Calculated properties

I₂Nb (space group I4̄m2)
functional: optB86b-vdW, with faces that a learned potential relaxed and DFT didn't
5 nm particle formation energy from slabs optimized with a machine learning potential rather than DFT: -0.337 eV atom⁻¹

Bi₃O₁₂Sb₅ (space group I4̄3m)
functional: r2SCAN+rVV10, with faces that a learned potential relaxed and DFT didn't
5 nm particle formation energy from slabs optimized with a machine learning potential rather than DFT: -1.344 eV atom⁻¹

O₅Sr₃V (space group P4/ncc)
functional: r2SCAN, with faces that a learned potential relaxed and DFT didn't
5 nm particle formation energy from slabs optimized with a machine learning potential rather than DFT: -2.866 eV atom⁻¹

Bi₂Ga₆Ir₈K (space group P4/mmm)
functional: r2SCAN, with faces that a learned potential relaxed and DFT didn't
5 nm particle formation energy from slabs optimized with a machine learning potential rather than DFT: -0.210 eV atom⁻¹

O₂₀Ru₈Sr (space group P4̄2₁m)
functional: r2SCAN, with faces that a learned potential relaxed and DFT didn't
5 nm particle formation energy from slabs optimized with a machine learning potential rather than DFT: -1.089 eV atom⁻¹

eulytite-type Bi₄Ge₃O₁₂
functional: r2SCAN, with faces that a learned potential relaxed and DFT didn't
5 nm particle formation energy from slabs optimized with a machine learning potential rather than DFT: -1.491 eV atom⁻¹

Fe2RuHg (space group P42/mcm)
functional: r2SCAN, with faces that a learned potential relaxed and DFT didn't
5 nm particle formation energy from slabs optimized with a machine learning potential rather than DFT: 0.474 eV atom⁻¹

Ba₃Bi₂Na₂O₇Zn₂Zr₂ (space group I4/mmm)
functional: r2SCAN, with faces that a learned potential relaxed and DFT didn't
5 nm particle formation energy from slabs optimized with a machine learning potential rather than DFT: -2.268 eV atom⁻¹

LaNb₃O₉ (space group P6₃/m)
functional: r2SCAN, with faces that a learned potential relaxed and DFT didn't
5 nm particle formation energy from slabs optimized with a machine learning potential rather than DFT: -2.827 eV atom⁻¹

BiNaTi (space group I4/mmm), face: (0 0 1)
functional: r2SCAN+rVV10, with faces that a learned potential relaxed and DFT didn't
5 nm particle formation energy from slabs optimized with a machine learning potential rather than DFT: -0.187 eV atom⁻¹

Nb₅S₁₆Sn₆ (space group Cm)
functional: r2SCAN+rVV10, with faces that a learned potential relaxed and DFT didn't
5 nm particle formation energy from slabs optimized with a machine learning potential rather than DFT: -0.811 eV atom⁻¹

MoS₂Tl (space group P6₃/mmc), face: (0 0 1)
functional: r2SCAN+rVV10, with faces that a learned potential relaxed and DFT didn't
5 nm particle formation energy from slabs optimized with a machine learning potential rather than DFT: -0.576 eV atom⁻¹